When the loss of SiI3 from cyclo[C(CH2CH3)(SiI3)CHCHCHCH](a) to give EtCp(a) + SiI3(a) on CoSi2 (Co/Si-terminated (110) surface) is calculated with harmonic transition-state theory on RPBE//rev-vdW-DF2, the log10 k_b (s⁻¹ per site, unit coverages) at 300 °C is -8.9 and the log10 of the reactive uptake coefficient per gas-surface collision at T = 300 °C is -19.7.

We ran DD-PBE0 on HSE06 geometries on Li on Zn's site next to Zn on Ga's site in InGaZnO4 (P2/m) (Ga and Zn ordered in rows, charge -1, spin 1/2, about C1 symmetry, nucleus: O with 1 Li at 1.95 Å and 2 Zn at 1.97 to 2.01 Å, with the most spin) and found that its isotropic ¹⁷O HFCC is -49.0 MHz, its axial component of the ¹⁷O hyperfine tensor, (A∥ − A_iso)/2 is -130 MHz, its ¹⁷O quadrupole coupling constant is -15.0 MHz and its Voronoi spin population of the atom is 0.877 electrons.

When the band of the symmetric N-C stretch of CH3 bonded to N (3 modes per cell) at the reacting site after the step O-SiMe3* + Sn(NMe2)4 → O-Sn(NMe2)3* + SiMe3(NMe2) (earlier: SiMe3(NMe2) binds at O-H and loses NMe2 as HNMe2) on α-cristobalite SiO2(101) with a single-silanol density of 4.9 nm⁻² (in-plane cell area of 1.6 nm²) is calculated with r2SCAN+rVV10 (remark: such values missed their lab check in r2SCAN+rVV10; the product may have lower forms), the intensity-weighted band centre (harmonic) is 939 1/cm and the harmonic frequency ω of the deuterated analog (D for H) is 801 1/cm.

We ran r²SCAN on cleavage on the (10-10) plane of Re (P63/mmc) (cut between atomic planes 1.59 Å apart) (remark: in r2SCAN the structure is unstable, or nearly so, even before it's strained) and found that its decohesion energy without relaxation at a separation of 0.15 Å beyond the equilibrium interplanar spacing is 0.220 J m-2, its decohesion energy without relaxation at a separation of 0.3 Å beyond the equilibrium interplanar spacing is 0.733 J m-2, its decohesion energy without relaxation at a separation of 0.45 Å beyond the equilibrium interplanar spacing is 1.354 J m-2, its decohesion energy without relaxation at a separation of 0.5 Å beyond the equilibrium interplanar spacing is 1.562 J m-2, its decohesion energy without relaxation at a separation of 0.6 Å beyond the equilibrium interplanar spacing is 1.978 J m-2 and its decohesion energy without relaxation at a separation of 0.8 Å beyond the equilibrium interplanar spacing is 2.780 J m-2.

When F adlayer on the Al-terminated NiAl(100) surface (in-plane cell area 1.0 nm²) is calculated with optB88-vdW//rev-vdW-DF2 (remark: not checked against measurements; may be far too high, as forms that rebuild the surface were set aside), the E_f per adsorbate at 20.1 nm⁻² (average, referenced to F2(g)) is -4.44 eV.

When a Hf–Ti defect pair (Hf(Zr)–Ti(Zr)) in monoclinic ZrO2 (charge -2, spin 1, about C1 symmetry, nucleus: O with 2 Zr at 2.11 to 2.23 Å, 1 Hf at 2.15 Å and 1 Ti at 2.25 Å, 2.25 Å from the atom with the most spin) is calculated with HSE, the ¹⁷O A-tensor eigenvalue of smallest magnitude is -1.27 MHz, the ¹⁷O A-tensor eigenvalue of intermediate magnitude is 2.01 MHz, the ¹⁷O A-tensor eigenvalue of largest magnitude is 3.38 MHz and the core-polarisation term of the isotropic ¹⁷O HFCC is 0.38 MHz.

When ZrN (Fm-3m) (in uniaxial strain normal to (111), lateral lattice held) is calculated with RPBE (remark: not checked against measurements; in r2SCAN an instability sets in before the peak), the uniaxial-strain ideal strength σ_ideal at the first Cauchy stress maximum is 75.8 GPa and the ε_eng at peak tensile stress is 45 %.

When the third transition state in the aqueous cleavage of the Si-O bond of Si(OH)3-OHf(OH)3 (a cluster model of a silicate of Hf) by H3PO4 (3 further explicit waters, etchant at 1 mol/L, associative path; at this point: H transfer) is calculated with B3LYP-D4/C-PCM, the Si–O distance to the leaving group is 1.708 Å and the magnitude of the imaginary vibrational frequency is 604 1/cm.

We ran r²SCAN on a Ga atom (neighbours O at 1.89, 1.90, 1.97 and 1.99 Å; H at 1.70 Å; nearest metal Zn at 2.76 Å; 1.7 Å from the defect) at an O vacancy with one H 2.4 Å away (charge -1; as H on metal; the missing O was bonded to 3 Ga; the metals nearest to the vacant site are Ga at 1.5 Å, Ga at 1.7 Å, Ga at 2.1 Å, Ga at 3.1 Å and Zn at 3.4 Å) in amorphous Ga-Zn oxide (Ga:Zn = 5:1) (remark: such values missed their lab check; a learned potential made the glass; metals trap two of the electrons) and found that its quadrupole interaction constant C_Q of the ⁷¹Ga nucleus is 16.8 MHz and its quadrupole asymmetry parameter η is 0.59.

When a Ga vacancy near the interface of SiO2 on the polar faces of Al0.25Ga0.75N (5.8 Å into the Al0.25Ga0.75N from interface 1, the metal face, (0001), of Al0.25Ga0.75N against SiO2, at a site bonded to 4 N, Fermi level at the VBM of Al0.25Ga0.75N, against α-Ga) is calculated with HISS (remark: one site in one model; a hybrid's energy for a metal is a doubtful reference; not checked against measurements), the formation energy for a defect charge of -1 is 9.10 eV.

We ran r2SCAN+rVV10 with PBEsol's Born charges and ε∞ on Ruddlesden-Popper Ca4Ti3O10 ((001) film at +2% biaxial strain, space group Pc, the ideal Ruddlesden-Popper cell's axes a ≤ b, single domain at 0 K and fixed strain) (remark: this method missed its lab check; the Ruddlesden-Popper cell can't hold tilts that may lower it; the cell is polar, so this may be a frozen ferroelectric's response) and found that its lowest principal static dielectric constant is 28.5, its intermediate principal static dielectric constant is 80.1 and its largest principal static dielectric constant is 82.4.

When the aqueous cleavage of the Si-Si bond of SiH(OSiH3)(SiH3)-SiH3 (a cluster model of silicon's native oxide) by F⁻ with NH4⁺ (3 further explicit waters, etchant at 1 mol/L, its parts already together, associative path) is calculated with ωB97M-V/SMD//B3LYP-D4 (remark: this method missed its lab check; the change with temperature is unreliable), the ΔG‡(80 °C, largest rise from reactants or any earlier minimum) is 83.1 kJ/mol and the log10 of the per-bond transition state theory rate in s⁻¹ at 80 °C with 1 M preformed etchant complex is 0.6.

When the mean spectrum of 8 random O atoms in Ga-Zn-O in the amorphous phase (Ga:Zn at. ratio 1:2) (no defects, quench #3, broadening = 1 eV, energy calibrated to expt. ZnO peak) is calculated with r2SCAN with a full core hole (remark: not checked against measurements; a learned potential made the glass), the σ_abs at the only O K-edge peak is 1.06 Mb.

We ran B2GP-PLYP-D3(BJ)//ωB97X-D3(BJ) on the gas-phase dissociative ionization e⁻ + La(NH2)(OiPr)2 → La(NH2)(OiPr) + OiPr⁺ (rearranged) + 2 e⁻ (remark: not checked against measurements) and found that its thermodynamic threshold energy at 0 K is 10.37 eV.

We ran DD-r2SCAN on a substitutional Ge impurity at the Zn site in ZnTe (F-43m) (spin state with total moment 0 μB for defect charge +2 and 1 μB for defect charge +1) (remark: such values missed their lab check) and found that its emission FWHM at 0 K for electron capture in charge state +2 is 0.18 eV and its emission FWHM at 0 K for hole capture in charge state +1 is 0.16 eV.

When an O atom (bonded to 1 In, 2 Ga and 1 Zn; 2.67 Å from the defect) at an O vacancy holding one H (charge -1; as H on metal; the missing O was bonded to 1 In and 2 Ga; nearest metals Ga at 1.7 Å, Ga at 2.1 Å, Ga at 2.5 Å, In at 3.2 Å and In at 3.4 Å) in amorphous indium gallium zinc oxide with an atomic ratio of In:Ga:Zn = 1:2:1 is calculated with r²SCAN (remark: such values missed their lab check; a learned potential made the glass; metals trap two of the electrons, and in HSE06 such forms are almost never as stable as charge +1; includes a lasting rearrangement of the glass), the C_Q(¹⁷O) is 1.75 MHz and the quadrupole asymmetry parameter η is 0.80.

When gaseous SiCl2(OEt) (name: dichloro(ethoxo)silicon) is calculated with G0W0@ωB97X-D3(BJ)//ωB97X-D3(BJ) (remark: not checked against measurements), the ionization energy of occupied level 13, counted from the highest, degenerate levels grouped is 15.4 eV, the ionization energy of occupied level 14, counted from the highest, degenerate levels grouped is 15.9 eV, the ionization energy of occupied level 15, counted from the highest, degenerate levels grouped is 16.2 eV, the ionization energy of occupied level 16, counted from the highest, degenerate levels grouped is 16.8 eV, the ionization energy of occupied level 17, counted from the highest, degenerate levels grouped is 17.9 eV and the ionization energy of occupied level 18, counted from the highest, degenerate levels grouped is 21.4 eV.

We ran ωB97M-V/SMD//B3LYP-D4 on the aqueous cleavage of the Si-Si bond of SiH(OSiH3)(SiH3)-SiH3 (a cluster model of silicon's native oxide) by OH⁻ with N(CH3)4⁺ (3 extra explicit H2O, [preassociated etchant] = 1 M, associative mechanism) (remark: this method missed its lab check) and found that its E_el(product complex) − E_el(separated reactants) is -174.9 kJ/mol.

When one triplet O2 molecule in TiSi2O6 in the amorphous state (energetically preferred site in one glass model, centered 2.97 Å from the nearest atom of the unperturbed network, closest approach O–O at 2.94 Å) is calculated with PBE0-D3(BJ) on r2SCAN+rVV10 geometries (remark: not checked against measurements; a learned potential made the glass; the search can miss sites where the gas takes an electron or reacts), the energy of solution from the gas phase (negative if energetically favourable) is -0.23 eV.

We ran binary-encounter-Bethe (BEB) theory on G0W0 levels//ωB97X-D3(BJ) on gaseous Cu(PH3) (name: (phosphine)copper) (remark: not checked against measurements) and found that its ⟨σ_ion v⟩ for Maxwellian electrons at kT_e = 2 eV is 2.1e-15 m³/s, its ⟨σ_ion v⟩ for Maxwellian electrons at kT_e = 3 eV is 7.8e-15 m³/s, its ⟨σ_ion v⟩ for Maxwellian electrons at kT_e = 5 eV is 2.8e-14 m³/s and its ⟨σ_ion v⟩ for Maxwellian electrons at kT_e = 10 eV is 9.4e-14 m³/s.

When substitutional Cu on the In site at the In-core 30° Shockley partial in InP (F-43m) (Burgers vector 1/6⟨112⟩, line along ⟨110⟩, glide plane (111), core structure: glide set, with its core atoms paired along the line, one defect per 16.7 Å of line) is calculated with r²SCAN, the Cu nearest-neighbour distance at the dislocation core (q = 0) is 2.23 Å, the net atomic charge of Cu at the dislocation core from Löwdin population analysis, charge state 0 is 0.69 e, the distance from the dislocation core center to the most stable site, q = 0 is 0.8 Å and the percentage excess in Voronoi volume, in the pristine core, at its preferred site in charge state 0 is 5.0 %.

When an O atom (bonded to 3 In; 2.74 Å from the defect) at an O vacancy holding two H (charge +2; as one H on metal and a hydroxyl; the missing O was bonded to 2 In and 1 Ga; nearest metals Ga at 1.8 Å, In at 2.0 Å, In at 2.3 Å, In at 3.2 Å and In at 3.5 Å) in amorphous In-Ga-Zn oxide (In:Ga:Zn = 10:1:1) is calculated with HSE06 on r2SCAN geometries (remark: such values missed their lab check; a learned potential made the glass), the C_Q(¹⁷O) is 4.56 MHz.

When the reaction Y-O + HBr → Y-Br + H-O of one molecule with one Y-O bond in amorphous Y2O3 (mean over 3 typical bonds) is calculated with r2SCAN+rVV10 (remark: this method missed its lab check on reaction energies; a learned potential made the glass; the search is unsure in glasses with a metal; at some sites the attacked bond doesn't fully break), the reaction energy ΔE referenced to the isolated molecule and the bare glass, negative if favorable is -0.34 eV.

We ran r²SCAN on a Be–Mg defect pair (Be(Si)–Mg(Si)) in 4H-SiC (P6_3mc) (both on k sites of Si, spin moment 0 μB in charge state -2 and 1 μB in charge state -3, metastable in charge state -3) (remark: the spin is unsure; the pair isn't bound at some charges; other motions may carry the capture; such barriers missed their lab check, and real ones can be far lower) and found that its Marcus activation energy for hole capture by the defect in charge state -3 is 0.87 eV.

When Si2H6* → SiH3SiH2* + H* on Br-precovered, Si-terminated tetragonal WSi2(112) (6.4 Br/nm²) (in-plane cell area 1.24 nm²) is calculated with harmonic transition-state theory on rev-vdW-DF2 (remark: this method missed its lab check on clean surfaces' barriers; the surface itself rearranges; the layer has a lower arrangement that the search missed; the saddle has no imaginary mode on a rigid slab; the saddle is mainly another motion than the bond's breaking), the 200 °C forward rate constant, log10(k/s⁻¹) is 0.6, the 300 °C forward rate constant, log10(k/s⁻¹) is 2.5 and the 400 °C forward rate constant, log10(k/s⁻¹) is 3.8.

When a surface Ta atom (bonded to H and 3 N, and to C and Si of the adsorbate; 0.1 Å above the adsorbate-free surface's top heavy atom) beside reacted SiMe2(NMe2)2 (split into C4H12NSi (on Ta) and C2H6N (on Ta)) on bare θ-TaN(0001), ending in Ta (at a coverage of 1.12/nm²) is calculated with r2SCAN ΔSCF on r2SCAN+rVV10 geometries (remark: its lab check passed, but had no case like this; the surface is metastable, as it has a lower form; its calibration, in a metal, may not carry over; other products may be lower), the Ta 4f7/2 binding energy (referenced to the Fermi level, calibrated to one measured line) is 22.72 eV.

When the removal of one surface atom as GeBr(g) on Ge(110), H-capped at every top Ge atom, with Br in place of 4.4 H per nm² (surface area of 1.36 nm² per cell) is calculated with RPBE//r2SCAN+rVV10 (remark: not checked against measurements; an upper bound), the energy cost of removal at the easiest site found, with any ligands abstracted from the surface is 2.66 eV.

When P diffusing interstitially in Ni3Si (Pm-3m) (P displaces a lattice Ni atom and takes its site en route, P2 pressure of 1 bar, dilute-solution approximation, compound formation neglected) is calculated with PBEsol + harmonic transition-state theory on rescaled r2SCAN geometries and vibrations (remark: not checked against measurements; the small cell strains the interstitial, raising its energy; the small cell strains the saddle, raising its energy; one saddle of the network is mostly a move of host atoms, with an assumed prefactor; one hop wasn't confirmed by a DFT saddle, so a barrier may be higher), the log₁₀ of the permeability Φ (atoms m⁻¹ s⁻¹) at 100 °C is -12.3, the log₁₀ of the permeability Φ (atoms m⁻¹ s⁻¹) at 400 °C is 0.9 and the log₁₀ of the permeability Φ (atoms m⁻¹ s⁻¹) at 800 °C is 7.2.

We ran r²SCAN on an Al–Na defect pair (Al(Zn)–Na(Zn)) in B4 ZnO (charge 0, C1 symmetry, atom: the defect's Al, with 4 O as neighbours) and found that its largest eigenvalue of the on-site force-constant matrix (all other atoms held fixed) is 29.0 eV/Å², its on-site force constant along the intermediate principal axis (all other atoms fixed) is 24.6 eV/Å² and its lowest eigenvalue of the single-atom Hessian (all other atoms frozen) is 23.5 eV/Å².

When the aqueous oxidation of the Si-Si bond of Si(OH)3-SiH2OH (a cluster model of silicon) by H2O2 (3 further explicit waters, etchant at 1 mol/L, an alternative to the lowest path found, multistep oxidation) is calculated with PBE0-D3(BJ)/SMD//B3LYP-D4 (remark: this method missed its lab check), the ΔG‡(25 °C, largest rise from reactants or any earlier minimum) is 82.6 kJ/mol.

When SiCl4* → SiCl3* + Cl* on Ru/Si-terminated CsCl-type RuSi(110) with 14.4 Si/nm² preadsorbed (in-plane cell area 0.97 nm²) is calculated with RPBE//rev-vdW-DF2 (remark: DFT didn't follow the whole path; the reactant is unbound in this method, so this means little), the intrinsic activation energy of the surface step, from the adsorbed reactant is 1.13 eV.

When an interstitial N atom beneath the Cu(100) surface (most favorable subsurface site in the top 2.15 Å for the most weakly adsorbed atom at a coverage of 5.1 N atoms per nm² (3 per supercell), the rest left on the surface) is calculated with rev-vdW-DF2, the maximum host displacement Δr_max due to all N atoms in the cell is 1.19 Å and the substrate deformation energy per supercell caused by all its N atoms is 1.60 eV.